Computed values

According to HSE, a N vacancy neighboring a Be-for-B substitution (V<sub>N</sub>–Be<sub>B</sub>) in h-BN in P6<sub>3</sub>/mmc, hexagonal has a transition level above valence band (+2/0) of 0.08 eV, a transition level below conduction band (+2/0) of 5.47 eV, a transition level above valence band (0/-1) of 4.43 eV, a transition level below conduction band (0/-1) of 1.12 eV, a transition level above valence band (-1/-2) of 5.52 eV and a transition level below conduction band (-1/-2) of 0.03 eV. According to HSE, a Ca-for-Ga substitution (Ca<sub>Ga</sub>) in β-Ga<sub>2</sub>O<sub>3</sub> (remark: shallow levels aren't counted) has a highest stable charge of 1 e and a lowest stable charge of -1 e. At the HSE level, the (101) surface of Fe<sub>2</sub>Sr<sub>3</sub>O<sub>5</sub> in Immm, orthorhombic (terminated by half a plane of O over FeO, O and Sr, from the bulk band edges) shows an ionization energy of 4.8 eV. At the r2SCAN+rVV10 with HSE06 band edges level, a Se vacancy (V<sub>Se</sub>) in YSbSe<sub>3</sub> in P2<sub>1</sub>/m, monoclinic (2e Wyckoff site, (x, y, z) = (0.42, 0.25, 0.34)) (remark: further charges may be stable) shows an emission width at 300 K (electron capture at charge +1) of 0.35 eV. At the r²SCAN level, the (010) surface of CoYGe<sub>2</sub> in Cmcm, orthorhombic (terminated by Ge over Y) shows a work function of 4.7 eV. According to r²SCAN, the (110) surface of InMgCa<sub>3</sub> in Cmcm, orthorhombic (terminated by Ca over In, Ca and Mg) has a work function of 2.9 eV. According to r2SCAN with HSE06 band edges, a Zn vacancy (V<sub>Zn</sub>) in ZnMg<sub>3</sub>O<sub>4</sub> in Pmmm, orthorhombic (defect formation energy minimized over growth conditions) (remark: further charges may be stable) has a formation energy with Fermi level at valence band top (charge +2) of 4.41 eV, a formation energy with Fermi level at valence band top (charge -1) of 4.07 eV and a formation energy with Fermi level at valence band top (charge -2) of 5.34 eV. According to r²SCAN, a Ga-for-Al substitution neighboring a F-for-O substitution (Ga<sub>Al</sub>–F<sub>O</sub>) in θ-Al<sub>2</sub>O<sub>3</sub> has a metastable transition level above valence band (+1/0) of 4.53 eV and a metastable transition level above valence band (0/-1) of 4.16 eV.